Within r2SCAN molecular dynamics, one impact of a neutral 25 eV Ne atom on bare (100) face of Si with tilted dimers in p(2×2) periodicity (incident along the normal, on a line that passes 1.79 Å from Si at the top and 0.84 Å from Si 1.4 Å below the top, slab at 0 K, depths below the host's highest atom, negative above it) (remark: one trajectory, not a mean) is found to have a kinetic energy (KE) of the substrate atoms at a simulation time of 208.4 fs of 5.68 eV and a kinetic energy (KE) of the substrate atoms at a simulation time of 544.4 fs of 6.27 eV.